Calculated properties

WO2Cl2 + O2 + CH3OH thermal ALD of W on an W(110) substrate, reactants dosed in the order listed (doses: 10 Pa for 2 s then 100 Pa for 10 s then 100 Pa for 10 s, with 5 s purges) was studied in a mean-field microkinetic model on rev-vdW-DF2 (worse than guessing on published processes) (remark: this model missed its lab check; saturation is unsure, as dense layers rebuild the surface; no growth of W, with solid W17O47 favoured; that may be false, as this functional puts deposition too far uphill), where its net growth per cycle of tungsten at a deposition temperature of 100 °C equals 0.00 atoms/nm², its net growth per cycle of tungsten at a deposition temperature of 200 °C equals 0.00 atoms/nm², its net growth per cycle of tungsten at a deposition temperature of 300 °C equals 0.00 atoms/nm² and its net growth per cycle of tungsten at a deposition temperature of 400 °C equals 0.00 atoms/nm².